Within HSE06 hybrid DFT, the (101) surface of BaSr2Sc2O6 (I4/mmm) (8.0 Å film) is found to have a theoretical minimum direct band gap of 4.304 eV.
Within r²SCAN+SOC, the BaRh₂In(10-10) surface (R-3m) (5.3 Å slab) is found to have a theoretical energy band gap of 0.00 eV.
A neutral gallium-on-yttrium antisite defect (Ga_Y) (8-fold site) in Y₁₀Ga₃As₃ (P-62m) (32-atom supercell, elemental reference states) was studied in DFT (PBEsol), where its E_form equals 0.77 eV.
Within r²SCAN+SOC, the (101) surface of TiNb2Ga2 (P4/mbm) (12.4 Å film) is found to have a vacuum work function of 3.94 eV.
SrAuCuSi₂ (I-4m2) was studied in HSE06 hybrid DFT (remark: doubtful: it includes the strain energy of another functional's geometry), where its formation enthalpy equals -0.41 eV per atom.
Substitutional iron on the nickel site (Fe_Ni) (site 3 of 4) in Sc₂Ni₉Ga (P4/mmm) (substituted fraction x = 1/36) was studied in r2SCAN meta-GGA, where its substitution energy equals 0.67 eV.
the Y₃Sn₇(100) surface (Cmmm) (4.4 Å slab) was studied in HSE06 hybrid DFT (remark: doubtful: it includes the strain energy of another functional's geometry), where its specific surface energy equals 0.79 J/m².
Within HSE06 hybrid DFT, Li₄Sr₄BiSb₃ (I4mm) is found to have a bulk modulus K of 35 GPa.
A neutral Mg vacancy (next to 6 Ga and 6 Mg) in Mg2Ga (R32) (24-atom cell) was studied in HSE06 hybrid DFT, where its DOS near E_F (about ±0.4 eV) equals 0.350 states/eV per atom.
Within MS-B86bl, the Zr₃Rh₂AuAl₃(10-10) surface (P-62m) (18.8 Å slab) is found to have a vacuum work function of 3.75 eV.
the La₃P₂(11-20) surface (R-3m) (6.2 Å slab) was studied in WC, where its theoretical energy band gap equals 0.00 eV.
Within evGW0@r²SCAN, a neutral platinum-on-selenium antisite defect (Pt_Se) in HfPtS₂Se₂ (P-3m1) (24 atoms/cell) is found to have a theoretical largest eigenvalue gap in the neighborhood of the Fermi level of 1.002 eV and a theoretical HOMO-LUMO energy gap ΔE_HL of 1.002 eV.